First-principles data

Calculations on Ti single atom + V_Se(top) + V_Se(bottom), same column, in free-standing 1H-MoSe2 monolayer (transition-state structure for through-plane migration across the sheet) with r2SCAN+rVV10 yield a structural deformation energy of the sheet of 4.88 eV.
With rev-vdW-DF2, we obtain for one Nb atom on free-standing monolayer 1H-TaS2 with two S vacancies, one in each face and as close as they can be (at the transition state for passing through) a structural deformation energy of the sheet of 2.75 eV.